SevenNet-0 (machine-learned potential) run on Nb2Ta2CN2 (Imm2) finished: K0 = 252 GPa
GGA-PBEsol run on Rh2Ni3 (I4/mmm) finished: K0 = 239 GPa
MACE-MPA-0 (machine-learned potential) run on W4Mo3 intermetallic (R3m) finished: K0 = 343 GPa
HSE run on BaSrAuBi intermetallic (F-43m) finished: K0 = 34 GPa
HSE06+D3(BJ) run on CuC2N2Te2 (P-1) finished: K0 = 25 GPa
PET-OMat-S (machine-learned potential) run on calcium gold palladium germanide CaAuPdGe2 (I-4m2) finished: K0 = 77 GPa
GGA-PBEsol run on rubidium silver tin chloride RbAgSnCl6 (P312) finished: K0 = 14 GPa
GGA-PBEsol run on LaLuCu2O2S2 (P4mm) finished: K0 = 99 GPa
GGA-PBEsol run on NbNiCo4 intermetallic (F-43m) finished: K0 = 234 GPa
SevenNet-l3i5 (machine-learned potential) run on Zr6PtBi2 intermetallic (P-62m) finished: K0 = 106 GPa
GGA-PBEsol run on rubidium sodium silver selenide RbNaAg2Se2 (P-3m1) finished: K0 = 33 GPa
HSE run on VAu2 intermetallic (Immm) (remark: not the ground state; doubtful: it relaxed to a cell whose proportions differ from the given one's by over 8%) finished: K0 = 111 GPa
PET-MAD-S 1.6 (machine-learned potential) run on Na4BaBi2 (R-3m) finished: K0 = 20 GPa
PET-MAD-S 1.6 (machine-learned potential) run on BaSrZn (P4/mmm) finished: K0 = 16 GPa
GGA-PBEsol run on GeC3 (Imm2) finished: K0 = 262 GPa
MACE-MPA-0 (machine-learned potential) run on Ti6PdSn2 intermetallic (P-62m) finished: K0 = 127 GPa